Formula	System	Theory	Remark	Result
clean Al(111)	surface Al atom (bonded to 9 Al, and to Al of the adsorbate; level with the adsorbate-free surface's top heavy atom; one of 2 alike) beside the adsorbed product of the step AlHMe2 → AlMe2* + H*, coverage 0.91 × 10¹⁴ cm⁻²	PBEsol ΔSCF on r2SCAN+rVV10 geometries	its lab check passed, but had no case like this; the product may have lower forms	Al 2p3/2 core-level binding energy relative to EF (calibrated against one experimental peak) 72.53 eV; ΔBE(Al 2p3/2) vs. the substrate peak -0.11 eV
hydroxylated α-quartz SiO₂(0001) (9.7 geminal OH/nm²)	Al atom (in C6H20AlN3; bonded to 3 N, and to O of the surface) of reacted Al(NMe2)3 (turned into C6H20AlN3 (with H2 from the slab, on O)), coverage 0.70 × 10¹⁴ cm⁻²	r2SCAN ΔSCF on r2SCAN+rVV10 geometries	its lab check passed, but had no case like this; its calibration, in a metal, may not carry over; other products may be lower	Al 2p3/2 core ionization energy (relative to the vacuum level of the surface with no adsorbate, calibrated using one experimental peak) 80.21 eV